Calculated properties

r2SCAN+rVV10 run on isolated slab with 5 metal-atom layers built from bulk antipolar Pbca Hf0.5Zr0.5O2 in the (211) orientation, orientation given in the axes of a 10.0 × 5.2 × 5.1 Å cell, Hf planes alternating with Zr planes, 8 H2O per surface, in-plane cell area 90 Å² (remark: not checked against measurements) finished: longitudinal surface stress along the 7.29 Å edge of the surface cell (negative if compressive) = 0.73 N/m, tension-positive surface stress at right angles to the cell's 7.29 Å side = 0.03 N/m, absolute shear surface stress along the 7.29 Å lattice vector = 0.06 N/m